Calculated properties

Crystal & Space group & Functional & Remark & Energy of mixing from BaIrPtO6 and BaIrPtS6 in the P312 structure [meV/atom] \\
\hline
Ba1 Ir1 O1 Pt1 S5 & P1, #1 & r2SCAN & doubtful: the cell and its end members may not have kept one structure & -37.92 \\
BaIrPtS2O4 & C2 & OFR2 & doubtful: it includes the strain energy of another functional's geometry & 31.63 \\
Ba1 Ir1 O2 Pt1 S4 & C2, #5 & SCAN & doubtful: it includes the strain energy of another functional's geometry & -3.827 \\